Calculations on SrPd2Bi (R-3m, #166) with r2SCAN+rVV10 yield an average Bader charge of Sr of 1.42 e, an average Bader charge of Pd of -0.63 e and an average Bader charge of Bi of -0.16 e.